DFT results

When the (110) surface of RuNi4Al5 (P4/mmm) (4.1 Å film) is calculated with GAM (remark: doubtful: it includes the strain energy of another functional's geometry), the E_surf is 2.33 J/m^2.